Computed values

LDA predicts that Ti2Ru2CoCuAl2 (space group P-4m2) has a lowest zone-center optical phonon frequency (negative if imaginary) of 145.9 cm⁻¹.